DFT results

The (10-11) facet of kagome Fe3Sn2 was studied in r2SCAN+rVV10, where its surface energy equals 1.32 J m-2.

Within r2SCAN, the (210) facet of Zn2Si2AsP3 [C2] is found to have a surface energy of 0.96 J m-2.

The (121) surface of LuAlO3 [Pnma] was studied in r2SCAN, where its surface energy equals 1.74 J m-2.

The (113) surface of MnFe4 [Fmmm] was studied in r2SCAN, where its surface energy equals 2.26 J m-2.

Within r2SCAN, the (111) facet of Ni2TiIn [Fm-3m] (spin polarization neglected) is found to have a surface energy of 1.97 J m-2.

Within r2SCAN+rVV10, the (110) facet of Tl2MnSnTe4 [I-42m] is found to have a surface energy of 0.30 J m-2.

Within r2SCAN+D4, the (112) facet of C2ONSF [Pca2_1] is found to have a surface energy of 0.10 J m-2.

Within LDA, the (10-12) facet of Zr5Al3N [P6_3/mcm] is found to have a surface energy of 2.08 J m-2.

Within r2SCAN, the (10-2) facet of Fe5Ga2Si [C2/m] is found to have a surface energy of 1.70 J m-2.

Within r2SCAN, the (211) facet of CsCl-type TiBe is found to have a surface energy of 2.75 J m-2.

Within r2SCAN, the (121) surface of TaVMo [Imma] is found to have a surface energy of 3.17 J m-2.

Within r2SCAN, the (001) facet of Co4Pd3 [I4/mmm] is found to have a surface energy of 1.61 J m-2.

The (10-10) facet of Zr2N2S [P6_3/mmc] was studied in r2SCAN, where its surface energy equals 1.25 J m-2.

The (101) facet of PdSe2I6 [P-1] was studied in r2SCAN+rVV10, where its surface energy equals 0.17 J m-2.

Within r2SCAN, the (211) surface of ReCo2 [Fd-3m] is found to have a surface energy of 3.06 J m-2.

Within r2SCAN+rVV10, the (01-13) facet of Sr2(CN2)F2 [P-3m1] is found to have a surface energy of 0.66 J m-2.